formula, system, theory, remark, result
amorphous In-Ga-Zn oxide (In:Ga:Zn = 4:1:1), "Zn atom (bonded to 4 O at 1.86 to 2.06 Å), defect-free, quenched sample 7", r²SCAN, such values missed their lab check; a learned potential made the glass, quadrupole coupling C_Q of ⁶⁷Zn -23.2 MHz; field-gradient asymmetry η 0.79
"In-Ga-Zn oxide (amorphous, 5:1:3 metal atomic ratio)", "Zn atom (bonded to 4 O; 3.96 Å from the defect) at an O vacancy (charge 0; the missing O was bonded to 4 In; nearest metals In at 1.8 Å, In at 1.9 Å, In at 1.9 Å, In at 3.6 Å and In at 3.7 Å)", LAK on r2SCAN geometries, such values missed their lab check; a learned potential made the glass, quadrupole coupling C_Q of ⁶⁷Zn 18.8 MHz
amorphous indium zinc oxide with an atomic In:Zn ratio of 2:1, "Zn atom (bonded to 4 O; 3.88 Å from the defect) at interstitial H (charge -1; as a hydroxyl; nearest metals In at 2.4 Å, In at 2.7 Å, In at 2.7 Å, In at 3.3 Å and In at 3.4 Å)", HSE06 on r2SCAN geometries, "such values missed their lab check; a learned potential made the glass; it may ionize in a larger cell; metals trap two of the electrons, and in HSE06 such forms are almost never as stable as charge +1", quadrupole coupling C_Q of ⁶⁷Zn 19.1 MHz
"In-Ga-Zn oxide (amorphous, 1:1:4 metal atomic ratio)", "Zn atom (neighbours O at 1.91, 2.04 and 2.16 Å; H at 1.65 Å; nearest metal Zn at 2.76 Å; 1.65 Å from the defect) at an O vacancy with one H 2.1 Å away (charge -1; as H on metal; the missing O was bonded to 1 Ga and 2 Zn; the metals nearest to the vacant site are Ga at 1.5 Å, Zn at 1.6 Å, Zn at 1.9 Å, Ga at 3.3 Å and Zn at 3.4 Å)", r²SCAN, "such values missed their lab check; a learned potential made the glass; it may ionize in a larger cell; metals trap two of the electrons, and in HSE06 such forms are almost never as stable as charge +1", quadrupole coupling C_Q of ⁶⁷Zn 29.0 MHz; field-gradient asymmetry η 0.31
amorphous gallium zinc oxide with an atomic Ga:Zn ratio of 1:5, "Zn atom (bonded to 4 O; 2.95 Å from the defect) at interstitial H (charge -1; as H on metal; nearest metals Zn at 1.6 Å, Ga at 2.6 Å, Zn at 2.7 Å, Zn at 3.0 Å and Ga at 3.0 Å)", LAK on r2SCAN geometries, such values missed their lab check; a learned potential made the glass; usually not the lowest form at this charge; includes a lasting rearrangement of the glass, quadrupole coupling C_Q of ⁶⁷Zn -17.7 MHz
amorphous In-Ga-Zn oxide (In:Ga:Zn = 2:1:3), "Zn atom (bonded to 4 O; 2.91 Å from the defect) at interstitial H (charge +1; as a hydroxyl; nearest metals In at 2.5 Å, In at 2.7 Å, In at 2.8 Å, Zn at 2.9 Å and Zn at 3.1 Å)", HSE06 on r2SCAN geometries, such values missed their lab check; a learned potential made the glass, quadrupole coupling C_Q of ⁶⁷Zn 32.3 MHz
amorphous Ga-Zn oxide (Ga:Zn = 1:2), "Zn atom (bonded to 3 O at 1.85 to 2.00 Å), defect-free, quenched sample 4", r²SCAN, such values missed their lab check; a learned potential made the glass, quadrupole coupling C_Q of ⁶⁷Zn 51.1 MHz; field-gradient asymmetry η 0.68
amorphous In-Ga-Zn oxide (In:Ga:Zn = 5:1:6), "Zn atom (bonded to 4 O; 3.37 Å from the defect) at an O vacancy holding one H (charge +1; as H on metal; the missing O was bonded to 3 In and 1 Ga; nearest metals Ga at 1.7 Å, In at 2.4 Å, In at 2.4 Å, In at 2.8 Å and Zn at 3.5 Å)", r²SCAN, such values missed their lab check; a learned potential made the glass, quadrupole coupling C_Q of ⁶⁷Zn 18.2 MHz; field-gradient asymmetry η 0.28
amorphous indium zinc oxide with an atomic In:Zn ratio of 1:5, "Zn atom (bonded to 4 O; to 3 O without the defect; 2.37 Å from the defect) at interstitial H (charge -1; as a hydroxyl; nearest metals Zn at 2.2 Å, Zn at 2.3 Å, Zn at 2.4 Å, Zn at 2.4 Å and Zn at 2.5 Å)", HSE06 on r2SCAN geometries, "such values missed their lab check; a learned potential made the glass; metals trap two of the electrons, and in HSE06 such forms are almost never as stable as charge +1; includes a lasting rearrangement of the glass", quadrupole coupling C_Q of ⁶⁷Zn 30.1 MHz
amorphous In-Ga-Zn oxide (In:Ga:Zn = 2:1:2), "Zn atom (bonded to 5 O at 1.96 to 2.20 Å), defect-free, quenched sample 7", r²SCAN, such values missed their lab check; a learned potential made the glass, quadrupole coupling C_Q of ⁶⁷Zn 10.8 MHz; field-gradient asymmetry η 0.88
low-density a-InGaZnO₄ model with ρ = 5.24 g·cm⁻³, "Zn atom (bonded to 4 O; 3.95 Å from the defect) at interstitial H (charge +1; as a hydroxyl; nearest metals Zn at 2.5 Å, Zn at 2.6 Å, Ga at 3.3 Å, Zn at 3.4 Å and In at 3.4 Å)", r²SCAN, such values missed their lab check; a learned potential made the glass; includes a lasting rearrangement of the glass, quadrupole coupling C_Q of ⁶⁷Zn -22.2 MHz; field-gradient asymmetry η 0.28
amorphous gallium zinc oxide with an atomic Ga:Zn ratio of 1:1, "Zn atom (bonded to 4 O; 2.58 Å from the defect) at interstitial H (charge +1; as a hydroxyl; nearest metals Ga at 2.4 Å, Zn at 2.6 Å, Ga at 3.2 Å, Zn at 3.4 Å and Zn at 3.6 Å)", r²SCAN, such values missed their lab check; a learned potential made the glass; includes a lasting rearrangement of the glass, quadrupole coupling C_Q of ⁶⁷Zn -12.7 MHz; field-gradient asymmetry η 0.66